First-principles data

Formula & Symmetry & Case & Functional & Remark & Result \\
\hline
CaV2F10 & C2 & - & r2SCAN & - & calculated k-mesh bandgap (can be wider than the actual bandgap, values under 0.1 eV given as 0) 0.90 eV \\
monoclinic TaNbAl6 & C2/m, no. 12 & - & PET-MAD-S 1.6 (machine-learned potential) & - & mean atomic volume 15.7 Å³ per atom \\
CaZn2Cu3 & Cmmm & +1.5% uniaxial strain along [100] & PBE & doubtful: the k-mesh, or the interpolation on it, may be too coarse & electronic density of states near the Fermi level (within about 0.2 eV) 0.448 states/eV per atom \\
rhombohedral BiGaSe2Te & R3m, no. 160 & - & PBE+D3(BJ) & - & crystallographic density Dx 7.049 g cm⁻³; mean distance to the closest neighbouring atom 2.797 Å; unit-cell parameter a 4.045 Å; c 28.14 Å; Bi-site bond length averaged over the 6 nearest neighbours 2.947 Å \\